Computed values

At the HSE06 on r2SCAN geometries level, an In atom (bonded to 4 O; to 5 O without the defect; 2.66 Å from the defect) at an O vacancy holding one H (charge +1; as H on metal; the missing O was bonded to 1 In, 1 Ga and 1 Zn; nearest metals Ga at 2.0 Å, Zn at 2.3 Å, In at 2.7 Å, Zn at 3.3 Å and Zn at 3.5 Å) in In-Ga-Zn oxide (amorphous, 1:3:6 metal atomic ratio) (remark: such values missed their lab check, which had only other elements; a learned potential made the glass; includes a lasting rearrangement of the glass) shows a ¹¹⁵In NMR quadrupolar coupling parameter C_Q of 630 MHz. At the rev-vdW-DF2 level, TaI5(ads) → TaI4(ads) + I(ads) on Al-terminated Al3Ta(110) shows a Ta-I separation at the saddle point for the dissociating bond of 3.58 Å, an absolute value of the transition-state imaginary frequency, frozen slab of 28 cm^-1, a transition-state net Bader charge of the adsorbate of -1.92 e and a ZPVE correction to the forward barrier height of -0.01 eV. According to rev-vdW-DF2, the dissociation of adsorbed CH3CHCHC into adsorbed CH2CHCHC and adsorbed H on the Ru/Si-terminated (110) surface of CsCl-type RuSi (remark: this method missed its lab check) has an activation barrier relative to the adsorbed reactant of 1.01 eV. At the HSE06 level, the Cu_Si defect in low quartz (SiO2) (charge 0, spin 3/2, about C2 symmetry, nucleus: Cu with 4 O at 1.78 to 1.79 Å, part of the defect and with the most spin) (remark: transition-metal guests' couplings missed their lab check; much of the isotropic part may be the PAW potential's error; the orbital term is left out, and may be large) shows a ⁶³Cu isotropic hyperfine constant of -288 MHz. At the r2SCAN with HSE06 band edges level, the F_i defect in monoclinic YAl3N4 (Cm, No. 8) (an ordered alloy, with the pure elements as reservoirs) (remark: a lower state may be missing; not checked against measurements) shows a formation energy for EF in the middle of the band gap of -2.48 eV and an equilibrium charge state for a mid-gap Fermi level of -1 e. At the harmonic transition-state theory on r2SCAN+rVV10//rev-vdW-DF2 level, BH2I* → BHI* + H* on Mo(321) (remark: the same calculation in rev-vdW-DF2 missed its lab check on barriers) shows a log10 k_fwd (s⁻¹) at 200 °C of 7.0, a log10 k_fwd (s⁻¹) at 300 °C of 8.1, a log10 k_fwd (s⁻¹) at 400 °C of 8.9, a base-10 logarithm of the per-site reverse rate constant in s⁻¹ at 300 °C and unit coverages of 8.1 and a log₁₀ of the surface reaction probability per collision from the gas phase at 300 °C of 0.0. According to optB88-vdW//rev-vdW-DF2, NH2N* → NH2* + N* on Rh(211) (remark: not checked against measurements) has a ΔE_rxn (species adsorbed separately) of -1.65 eV. According to RPBE at r2SCAN's lattice, interstitial H in HfO2 (Pca21) (charge -1, C1 symmetry, local vibrational mode: the highest of 3) has a harmonic mode frequency ω (96-site supercell, Brillouin zone sampled at one point) of 1581 cm^-1. According to B2GP-PLYP-D3(BJ)//ωB97X-D3(BJ), gaseous 1,3,5-C6H3F3 (name: 1,3,5-trifluorobenzene) has an ionisation energy (vertical) of 9.84 eV and an adiabatic ionization energy of 9.53 eV. According to r²SCAN, an O atom (bonded to 1 In and 3 Zn; 3.00 Å from the defect) at an O vacancy holding two H (charge 0; as two H on metals; the missing O was bonded to 1 In, 1 Ga and 2 Zn; nearest metals Ga at 1.8 Å, Zn at 2.0 Å, In at 2.2 Å, Zn at 2.3 Å and In at 3.6 Å) in a-InGaZnO4 cooled at a rate of 270 × 10¹² K/s (remark: such values missed their lab check; a learned potential made the glass) has a ¹⁷O quadrupole coupling C_Q (eQV_zz/h) of 2.76 MHz and an electric-field-gradient (EFG) asymmetry η of 0.47. At the PBEsol on HSE06 geometries level, a nearest-neighbor O_N–V_N pair in sinoite (Si2N2O) (charge -1, spin 1/2, about C1 symmetry, nucleus: O with 2 Si at 1.63 to 1.65 Å, part of the defect, 2.59 Å from the atom with the most spin) shows an a_iso(¹⁷O) of -28.0 MHz, a ¹⁷O dipolar hyperfine coupling T (A∥ = a_iso + 2T) of -1.69 MHz, a CQ(¹⁷O) of -4.80 MHz and a spin density integrated over the atom's Voronoi cell of 0.025 electrons. According to HSE06, the Y_Si defect in beta-Si3N4 (charge -2, spin 1/2, about Cs symmetry, nucleus: Y with 5 N at 2.11 to 2.75 Å, part of the defect and with the most spin) (remark: hardly checked against measurements for such a metal; this charge is never the stable one; the orbital term is left out, and may be large; the isotropic part lacks core polarization) has a ⁸⁹Y hyperfine A-tensor eigenvalue of smallest magnitude of -11.3 MHz, a ⁸⁹Y HFC principal value (middle in magnitude) of -13.6 MHz and a ⁸⁹Y principal hyperfine coupling constant (largest in magnitude) of -31.5 MHz. At the scalar-relativistic r2SCAN level, a free pair of neutral rhodium and barium atoms (lowest electronic state found, spin-unrestricted) shows an expectation value of the total spin-squared operator S² at r = 0.35 Å of 0.75, an expectation value of the total spin-squared operator S² at r = 0.4 Å of 0.75, an expectation value of the total spin-squared operator S² at r = 0.45 Å of 0.75, an expectation value of the total spin-squared operator S² at r = 0.5 Å of 0.75, an expectation value of the total spin-squared operator S² at r = 0.6 Å of 3.76 and an expectation value of the total spin-squared operator S² at r = 0.7 Å of 3.76. According to PBE0-D3(BJ)//ωB97X-D3(BJ), the gas-phase dissociation GeMe2Br2 → GeMeBr2 + CH3 (remark: not checked against measurements) has a bond strength (BDE, 0 K) of 3.19 eV. At the LAK with a full core hole on r2SCAN geometries level, an O atom (neighbours Zn at 1.93 Å (which has 4 O), Zn at 1.95 Å (4 O), In at 2.14 Å (6 O), Ga at 2.16 Å (5 O); 3.12 Å from the defect) at an O vacancy (charge 0; the missing O was bonded to 1 Ga and 2 Zn; nearest metals Ga at 1.6 Å, Zn at 1.6 Å, Zn at 2.8 Å, Zn at 3.0 Å and Zn at 3.3 Å) in In-Ga-Zn oxide (amorphous, 2:1:1 metal atomic ratio) (1 eV broadening, energy scale calibrated to ZnO's measured peak) (remark: not checked against measurements; a learned potential made the glass) shows an O K-edge σ_abs at peak 1 of 5 of 0.77 Mb, an oxygen K-edge photoabsorption cross section at peak 2 of 5 of 0.91 Mb, an O K-edge XANES peak cross-section (peak 3 of 5) of 0.78 Mb, an O K-edge XAS intensity at the top of peak 4 of 5 (as a cross section) of 0.75 Mb and an O K-edge XAS intensity at the top of peak 5 of 5 (as a cross section) of 0.30 Mb. At the transition-state theory on RPBE with r2SCAN+rVV10's prefactor level, a lone Ta ad-atom on Cu(100) (remark: the same calculation in r2SCAN+rVV10 missed its lab check on barriers; functionals disagree on its spin) shows a per-path rate constant for hopping in the lowest-barrier direction at 25 °C of 1.7 s⁻¹, a per-path rate constant for hopping in the lowest-barrier direction at 100 °C of 470 s⁻¹, a per-path rate constant for hopping in the lowest-barrier direction at 250 °C of 280000 s⁻¹ and a per-path rate constant for hopping in the lowest-barrier direction at 400 °C of 9.9e+06 s⁻¹. At the binary-encounter-Bethe (BEB) theory on Hartree-Fock orbitals with an ωB97M-V threshold level, gaseous TiCl(OH)3 (name: chlorotrihydroxotitanium) (remark: not checked against measurements; Hartree-Fock's electronic state may differ from DFT's) shows a peak electron-impact total ionization cross section (TICS) of 11.3 Å² and an electron kinetic energy at the ionisation cross-section peak (E_peak) of 86 eV. At the ωB97M-V//ωB97X-D3(BJ) level, gaseous SFCl (name: chlorofluorosulfur) shows an adiabatic ionization energy of 9.65 eV and an adiabatic EA of 1.74 eV. At the r²SCAN level, the Mo_Pb defect in rhombohedral Pb2ZrTiO6 (R3m, No. 160) (on the 3a site with 9 O neighbours at a mean 2.77 Å) shows a r_min(Mo–O), charge state q = -3 of 2.16 Å, an off-center displacement of Mo (charge state -3) of 1.44 Å, a r_min(Mo–O), charge state q = -4 of 2.14 Å and an off-center displacement of Mo (charge state -4) of 1.45 Å. According to r2SCAN+rVV10, wz-AlN with a cation-site Sc concentration of 12.5% (stress-free, one quasi-random Al42Sc6N48 cell, uniform polarization reversal through the layered hexagonal structure) (remark: not checked against measurements) has an energy barrier for polarization reversal of 164.5 meV per formula unit and an energy offset of the reversed-polarization state from the starting state, without dopant migration of 1.2 meV per formula unit. At the r2SCAN ΔSCF on r2SCAN+rVV10 geometries level, a surface Al atom (bonded to 4 O, and to C of the adsorbate; 1.5 Å below the adsorbate-free surface's top heavy atom) beside intact adsorbed CH2 on OH-terminated amorphous Al2O3 (7.2 OH nm⁻²) (coverage 0.90 per nm²) (remark: one small patch, and a learned potential made the glass; the surface is metastable, as it has a lower form; at best metastable, as a reacted form is lower; a bond of the surface opens) shows an Al 2p3/2 relative binding energy (substrate line set to zero) of 0.19 eV, an Al 2p3/2 XPS shift due to initial-state effects, measured from the substrate's own peak of 0.04 eV and an Al 2p3/2 final-state shift vs. the substrate line of 0.15 eV. According to RPBE//rev-vdW-DF2, COOH* → CO* + OH* on Si-terminated RhSi(011) (MnP-type, b < a < c) (remark: not checked against measurements) has a ΔE_rxn (species adsorbed separately) of -1.02 eV. According to PBEsol on HSE06 geometries, Cr on Ga's site in wurtzite GaN (P63mc) (charge 0, spin 3/2, about C1 symmetry, nucleus: Cr with 4 N at 1.95 to 1.99 Å, part of the defect and with the most spin) (remark: transition-metal guests' couplings missed their lab check; the orbital term is left out, and may be large) has a Fermi contact hyperfine coupling of ⁵³Cr of 17.8 MHz and an anisotropic hyperfine constant b of ⁵³Cr (A∥ = a + 2b) of 4.01 MHz. At the PBEsol (partly with r2SCAN force constants) + T-matrix level, the Na_Al defect in cubic AlP (charge -2) (remark: not checked against measurements; the defect's scattering is probably a little low; a weak resonance can come from the cell's size) shows a resonance frequency for phonon scattering of 2.1 THz.